Calculated properties

compound  case  method  remark  result
single-layer α-In<sub>2</sub>Se<sub>3</sub>-structured AlInS<sub>3</sub> with atomic planes S/Al/S/In/S from the bottom up  ref. polar phase with the 4-coordinated metal on the bottom, AbCaB stacking with both metals 6-coordinated and the central anion centred, polar-phase lattice constant  r2SCAN+rVV10  not checked against measurements  ΔE<sub>tot</sub> w.r.t. the polar polymorph 355.92 meV per 5-atom cell
α-In<sub>2</sub>Se<sub>3</sub>-type single layer of AlGaSSe<sub>2</sub> whose five atomic planes run Se, Al, S, Ga, Se from the bottom up  polarization-flipped form with the fourfold metal on top, at the lattice of the polar form with the fourfold metal at the bottom  LDA  not checked against measurements  ΔE<sub>tot</sub> w.r.t. the polar polymorph -386.50 meV per 5-atom cell; vacuum-to-vacuum electrostatic potential step (top minus bottom) 1.872 V